DFT results

With r2SCAN+rVV10, we obtain for the etch step *Mo + *Br → MoBr(g) (the Mo is an adatom, and takes Br from the terrace) on Mo(110) whose terrace holds 0.9 Br atoms per nm² (1.12 nm² cell) a Mo-Br separation at the saddle point (bond formed in the reaction) of 2.80 Å, a Mo–Br separation at the saddle point (shortest of 3 bonds broken in the reaction) of 2.75 Å, a Mo–Br separation at the saddle point (longest of 3 bonds broken in the reaction) of 5.22 Å and a lower bound on the imaginary frequency of the transition state of 57 cm⁻¹.
Calculations on a Si vacancy near the interface of Si3N4 on Si(001) (1.1 Å into the Si from interface 2, at a site bonded to 2 N + 2 Si) with HSE06 (remark: one site in one model; one charge is only metastable; includes a wider rearrangement of the stack; not converged with the cell's size; this method missed its lab check; includes rebonding) yield a mass-weighted displacement ΔQ between charge states +2 and +1 of 22.3 amu^½ Å.
Calculations on an isolated system of one neutral zinc atom and one neutral lutetium atom (lowest electronic state found, head-on collision, by centre-of-mass energy) with scalar-relativistic Hartree-Fock (remark: not checked against measurements) yield a minimum interatomic separation R$_{min}$ in a collision at 1 eV of 2.431 Å, a minimum interatomic separation R$_{min}$ in a collision at 3 eV of 2.113 Å, a minimum interatomic separation R$_{min}$ in a collision at 10 eV of 1.713 Å, a minimum interatomic separation R$_{min}$ in a collision at 30 eV of 1.393 Å, a minimum interatomic separation R$_{min}$ in a collision at 100 eV of 1.100 Å and a minimum interatomic separation R$_{min}$ in a collision at 300 eV of 0.864 Å.
With HSE06, we obtain for wurtzite-type AlN with gallium substituted on 16.7% and yttrium on 16.7% of the cation sites (stress-free, one quasi-random Al32Ga8Y8N48 cell, single domain) (remark: not checked against measurements) a piezoelectric stress constant e33 of 1.70 C m⁻², a piezoelectric stress constant e31 of -0.64 C m⁻², a piezoelectric stress constant e15 of -0.38 C m⁻² and an e$_{31}$,eff of a substrate-clamped thin film of -1.32 C m⁻².